At the level of a mean-field microkinetic model on r²SCAN+rVV10//rev-vdW-DF2 (worse than guessing on published processes), W deposition on an W(110) substrate by thermal ALD with sequential exposures to WOCl₄ and then SiH(CH₃)₃ (doses: 10 Pa for 2 s then 100 Pa for 10 s, with 5 s purges) (remark: this model missed its lab check; saturation is unsure, as dense layers rebuild the surface; no growth of W, with solid SiO2 favoured; that may be false, as this functional puts deposition too far uphill) shows a net growth per cycle of tungsten at a deposition temperature of 400 °C of 0.00 atoms/nm².